Compound & Symmetry & System & Theory & Remark & Result \\
\hline
bare α-Al2O3(0001) & - & O atom (bonded to H and C, and to Al of the surface; donating an H bond to O) of intact adsorbed acetylacetone (enol), coverage 0.73 per nm² & r2SCAN+rVV10 & at best metastable, as a reacted form is lower & interatomic distance between bonded O and H atoms 1.00 Å; interatomic distance between bonded O and C atoms 1.35 Å; O(adsorbate)-Al(surface) bond distance 2.15 Å; H···acceptor distance of the hydrogen bond donated to O 1.96 Å; z coordinate relative to the highest non-hydrogen atom of the slab without adsorbate 2.1 Å \\
amorphous SiO$_{2}$ with 4.1 OH/nm² & - & reaction [C2H3O2]* + Hf(MeCp)2Me(OMe) → Me* + [C2H3O2]Hf(MeCp)2(OMe) (Hf(MeCp)2Me(OMe) = methoxo(methyl)bis(methylcyclopentadienyl)hafnium) at a full inhibitor layer of acetic acid (bound by AcOH + OH* → C2H3O2* + H2O; 3.4 per nm²), A = 1.45 nm² per cell & ωB97M-V//r2SCAN+rVV10 & not checked against measurements; an unconfirmed saddle; one patch of a glass that a learned potential made; the slab has a lower form & TS energy relative to separated reactants 0.89 eV; energy barrier with respect to the adsorbed state 1.87 eV \\
a Si dangling bond (backed by two O and one Si) near the interface of SiO2 on Si(001) (model 2) & - & 0.9 Å into the amorphous SiO2 from interface 1, total charge 0, reaction: Si• + HCl → Si-Cl + H & RPBE & one path at one site in one model; not checked against measurements & reaction energy ΔE$_{r}$ (E$_{FS}$ − E$_{IS}$) 0.37 eV \\
gas-phase reaction BCl2(OSiH3) → BCl(OSiH3) + Cl & - & - & a collision-limit estimate on ωB97M-V//PBE0-D3(BJ) & not checked against measurements & log10 k$_{∞}$ (s⁻¹), upper bound, 200 °C -38.8; log10 k$_{∞}$ (s⁻¹), upper bound, 300 °C -29.1; log10 k$_{∞}$ (s⁻¹), upper bound, 400 °C -22.2 \\
[CrF(OH)$_{2}$(H$_{2}$O)$_{3}$]⁰(aq) & - & octahedral coordination, spin quartet & ωB97M-V/SMD//B3LYP-D4 with no outer waters & - & HOMO energy -9.505 eV; LUMO level (possibly a diffuse orbital) 0.598 eV; ΔG$_{solv}$ (implicit solvent) -157.4 kJ mol⁻¹; net dipole moment 3.29 D \\
HCl/AlN(10-10) (1.1 molecules nm⁻² adsorbed on the clean surface) & - & reaction HCl(g) → HCl(surface, split or whole), surface area of 0.93 nm² per cell & rev-vdW-DF2//r2SCAN+rVV10 & not checked against measurements & mean ΔE$_{rxn}$ from zero up to this coverage -3.23 eV \\
non-crystalline InGaZnO$_{4}$ & - & Ga atom (bonded to 4 O; 3.34 Å from the defect) at an O vacancy holding two H (charge 0; as two H on metals; the missing O was bonded to 1 Ga and 2 Zn; nearest metals Zn at 1.5 Å, Zn at 2.7 Å, Zn at 2.8 Å, Zn at 3.5 Å and Ga at 3.5 Å) & r²SCAN & not checked against measurements; a learned potential made the glass; the structure isn't a minimum in HSE06; includes a lasting rearrangement of the glass; with the core hole its sign may differ & initial-state Ga 1s core-level binding energy shift relative to the Ga average in the defect-free film -0.38 eV; initial-state ΔBE(Ga 1s) vs. the same atom without the defect -0.24 eV \\
germanium & Fd-3m & Ge PKA, primary knock-on atom with 4 bonds to Ge, given 17.2 eV of kinetic energy along [-1 -0.52 -0.09], 43° from head-on with a bonded neighbor, aimed 1.2 Å wide of the Ge atom 3.8 Å ahead, one 144-atom simulation at 0 K & r²SCAN & not checked against measurements & excess energy of the relaxed damaged cell over the undamaged cell 6.12 eV \\
B1 titanium(IV) carbide & - & interstitial He, lowest-energy structure on the migration pathway & GGA-PBEsol & not checked against measurements & minimum principal component of the elastic dipole tensor (positive = expansive) 8.2 eV; intermediate principal elastic dipole component (sign convention: positive = expansive) 10.6 eV; highest principal component of the elastic dipole tensor, P$_{max}$ (positive for expansion of the host) 10.6 eV \\
SiF$_{2}$N(CH$_{3}$)$_{2}$ on the Co/Si-terminated (110) surface of CoSi$_{2}$ & - & - & rev-vdW-DF2 & this method missed its lab check & ΔE$_{form}$ against gas-phase CH$_{4}$, NH$_{3}$, SiH$_{4}$, HF and H$_{2}$ -2.53 eV \\
gaseous AlC4Cl2H10NO in the saturated vapor over solid Al2(dmae)2Cl4 & - & molecular solid in P21/c, primitive cell of 2 formula units, assumed to pack like the corresponding gallium compound & rev-vdW-DF2 & this method missed its lab check on differences between like compounds; melting and decomposition are ignored; this method overstates metal-organics' vapor pressures, on average over tenfold; this functional's sublimation energies depend on the pseudopotentials & y$_{i}$ at T$_{sat}$(1 Torr) 0.013 \\
amorphous Si3N4 with 4.3 NH2 and 4.3 NH per nm² & - & reaction N-H* + Hf(MeCp)2Me(OMe) → N-Hf(MeCp)2Me* + MeOH (Hf(MeCp)2Me(OMe) = methoxo(methyl)bis(methylcyclopentadienyl)hafnium), 1.16 nm² cell, gas at 10 Pa & transition-state theory on HSE06-D3(BJ)//r2SCAN+rVV10 & r2SCAN+rVV10 missed its lab check on sticking probabilities; its edge-sharing tetrahedra may be unusually reactive; one patch of a glass that a learned potential made; the slab has a lower form & E$_{a}$(from adsorbed state, 250 °C) in the Arrhenius rate law 0.89 eV; base-10 logarithm of the unimolecular rate constant from the adsorbed state in s⁻¹ at 250 °C 2.2; common logarithm of the rate coefficient for the reverse process (per second) at 250 °C 9.5; log10 of the reaction probability at 250 °C -7.0 \\
4H-carborundum & - & defect pair of a Si vacancy and substitutional B on the C site, 4H polytype, charge -3, on the Si site with 4 C at 1.88 to 1.89 Å and the C site with 4 Si at 1.88 to 1.90 Å, atom: B with 3 Si at 1.93 to 1.95 Å, part of the defect & HSE06 ΔSCF on r2SCAN geometries & such values missed their lab check, which had only other elements & B 1s core-level shift with respect to B_Si in the -1 charge state -2.70 eV \\
nickel monoaluminide & Pm-3m & isolated 1.21 nm thick (110) slab, 6 layers of atoms, upper face decorated with ordered nitrogen adatoms (8.6 nm⁻²), J ∥ [001], T = 300 K & r²SCAN & not checked against measurements; the adsorbed layer is unstable against desorbing as molecules & ballistic Landauer conductance per unit width at μ − E$_{F}$ = -0.2 eV 12.0 G₀/nm; ballistic Landauer conductance per unit width at μ − E$_{F}$ = -0.1 eV 12.5 G₀/nm; ballistic Landauer conductance per unit width at μ − E$_{F}$ = +0.1 eV 11.6 G₀/nm; ballistic Landauer conductance per unit width at μ − E$_{F}$ = +0.2 eV 11.3 G₀/nm \\
an O vacancy with 2 N in place of 2 O beside it near the interface of amorphous SiO2 on amorphous InGaZnO4 (model 2) & - & 1.3 Å into the amorphous InGaZnO4 from interface 2 & HSE06 & one site in one model; this method missed its lab check & isotropic part of the 14N hyperfine tensor at the atom with the largest spin, charge state +1 33.3 MHz \\
a Si dangling bond (backed by two Si and one Ge) near the interface of SiO2 on Si0.75Ge0.25(110) strained to Si & - & 0.8 Å into the Si0.75Ge0.25 from interface 2, total charge 0, reaction: Si• + H2 → Si-H + H & RPBE + transition-state theory with a kT/h prefactor & one path at one site in one model; the released atom ends up bonded, not free; the same calculation in HSE06 missed its lab check & common logarithm of the forward rate coefficient in s⁻¹, with zero-point correction, at 125 °C 3.2; common logarithm of the forward rate coefficient in s⁻¹, with zero-point correction, at 400 °C 7.4 \\
epsilon-Ti2N & P42/mnm & - & r²SCAN & not checked against measurements & resistivity–mean free path product for transport along a, constant-λ approximation 20.5 ×10⁻¹⁶ Ω m²; ρλ along the c axis at constant λ 7.39 ×10⁻¹⁶ Ω m²; direction-averaged ρ₀λ product (constant mean free path approximation) 12.9 ×10⁻¹⁶ Ω m² \\
bare Cu(111) slab & - & H2O adsorbed on a full inhibitor layer of hexafluoroacetylacetone (enol) (bound by Hhfac → C5HO2F6* + ½ H2; 2.7 per nm²), A = 1.48 nm² per cell & rev-vdW-DF2//r2SCAN+rVV10 & r2SCAN+rVV10 missed its lab check on layers' densities and losses; includes a rearrangement of the surface & ΔE$_{ads}$ for the molecularly adsorbed state (negative = stable) -0.49 eV \\
wurtzite Al0.67Sc0.33N with B on 16.7% of the cation sites & - & stress-free, one quasi-random Al24Sc16B8N48 cell, single domain & HSE06 & not checked against measurements & piezoelectric tensor element e33 2.49 C m⁻²; piezoelectric tensor element e31 -0.64 C m⁻²; piezoelectric tensor element e15 -0.19 C m⁻²; e31,f piezoelectric coefficient of a substrate-clamped film -2.16 C m⁻² \\
polar orthorhombic (Pca21) HfO$_{2}$ with 6.25% Ce on the cation sites, the dopants filling adjacent cation planes in turn, normal to the b axis & - & stress-free Hf$_{30}$Ce$_{2}$O$_{64}$ supercell, uniform polarization switching with interchange of the polar and nonpolar layers & GGA-PBEsol & not checked against measurements; another path to the same state is lower & ΔE$_{sw}$ (switching barrier) 85.9 meV per formula unit \\
TiO$_{2}$ in the α-PbO$_{2}$ structure with 1 Ti replaced by Te in a cell of 8 formula units & - & fully relaxed, space group P1 & r2SCAN+rVV10 & not checked against measurements; the α-PbO2-type cell's phonons weren't tested & smallest unit-cell parameter 4.635 Å; middle lattice parameter 4.956 Å; longest lattice parameter 5.523 Å; volume per f.u. 31.71 Å^3; largest deviation of an atom from its ideal position 0.28 Å \\
gas-phase reaction Ge(OiPr)2 → Ge(OiPr) + OiPr & - & - & r2SCAN-D4//PBE0-D3(BJ) & not checked against measurements & BDE_298 376.2 kJ mol⁻¹ \\
Lu$_{4}$C$_{7}$ (lutetium carbide) & P2$_{1}$/c & geometry optimized at the r²SCAN level, axis convention a < c < b & PBEsol + Boltzmann transport with a constant mean free path & the same calculation in r2SCAN missed its lab check; its Fermi surface is small, so slight doping could change this greatly; it has a gap, or nearly one, in some functional, so may be no metal; the mean Hall coefficient's sign depends on the scattering that is assumed; so anisotropic that a polycrystal's value can lie far from the mean & low-field ordinary Hall constant at 295 K, averaged over field directions (positive if hole-like) 6.69 ×10⁻¹⁰ m³/C \\
Al(Me-amd)(CH3)2 adsorbed on Ni(111) & - & Me-amd: N,N'-dimethylacetamidinate & detailed balance with unit sticking on rev-vdW-DF2 & this method missed its lab check on binding energies & log10 k$_{des}$ (s⁻¹) at 200 °C 2.5; log10 k$_{des}$ (s⁻¹) at 300 °C 5.7; log10 k$_{des}$ (s⁻¹) at 400 °C 7.9 \\
W at the Σ11 (113)[1-10] symmetric tilt grain boundary in fcc Ir & - & substituting for Ir, 2.72 solute atoms per nm² & PBEsol + Landauer transport & the same calculation in r2SCAN missed its lab check on pure metals' clean boundaries; may not be converged & RA_doped − RA_clean 0.123 fΩ m²; ASR (area-specific resistance) 0.402 fΩ m²; mean reflection coefficient for electrons 45.2 %; ballistic Landauer conductance per unit area 1.124 ×10¹⁵ S/m² \\
amorphous phase of In-Ga-Zn-O with 1:3:2 cation stoichiometry & - & Ga atom (bonded to 5 O; 2.44 Å from the defect) at an O vacancy (charge +2; the missing O was bonded to 3 Ga; nearest metals Ga at 1.9 Å, Ga at 1.9 Å, Ga at 2.4 Å, Zn at 2.7 Å and Zn at 3.1 Å) & LAK on r2SCAN geometries & such values missed their lab check; a learned potential made the glass & ⁷¹Ga quadrupolar coupling constant C_Q 20.5 MHz \\
gas-phase negative ion formation via e⁻ + SiHF$_{2}$Cl → SiHFCl + F⁻ & - & - & ωB97M-V//ωB97X-D3(BJ) & not checked against measurements & thermochemical threshold E$_{th}$(0 K) 3.50 eV \\
[In(HO$_{2}$)(H$_{2}$O)$_{5}$]2+ in water & - & octahedral, singlet, ligand bound by 1 O, protonated at O; ligand, in any protonation state: peroxide & B3LYP-D4/C-PCM with no outer waters & - & interatomic distance from In to the ligand's O donor atom 2.101 Å; length of the shortest In–OH₂ bond 2.211 Å; maximum In–O(water) bond length 2.240 Å \\
CH$_{3}$CHCHC/TiSi(210) adsorption system (Si-terminated surface, crystal axes chosen so that b < c < a) & - & - & optB88-vdW//rev-vdW-DF2 & the same calculation in rev-vdW-DF2 missed its lab check & ΔE$_{form}$ (ref. CH$_{4}$(g) and H$_{2}$(g)) 3.41 eV \\
amorphous phase of In-Ga-Zn-O with 3:1:1 cation stoichiometry & - & Zn atom (bonded to 4 O; 3.40 Å from the defect) at interstitial H (charge -1; as H on metal; nearest metals In at 1.9 Å, In at 2.0 Å, In at 2.7 Å, Zn at 2.9 Å and In at 3.2 Å) & r²SCAN & such values missed their lab check; a learned potential made the glass; usually not the lowest form at this charge; includes a lasting rearrangement of the glass & ⁶⁷Zn quadrupolar coupling constant C_Q 31.8 MHz; electric field gradient asymmetry parameter 0.49 \\
gaseous Zn(SH) & - & name: (sulfanyl)zinc & ωB97M-V//ωB97X-D3(BJ) & - & ΔE for cation relaxation from the neutral equilibrium structure -0.07 eV; negative-ion energy change on relaxing from the neutral's geometry -0.17 eV \\
[Co(C$_{3}$H$_{4}$N$_{2}$)(H$_{2}$O)$_{5}$]3+ in water & - & octahedral, quintet, ligand bound by 1 ring N, protonated at ring N; ligand, in any protonation state: imidazole & B3LYP-D4/C-PCM with no outer waters & a ligand is largely a radical, so the oxidation state is only formal; a species may have a lower form & O-H bond distance (most positive H) 0.971 Å; vibrational ZPE 511.2 kJ mol⁻¹; coordination number of cobalt 6 \\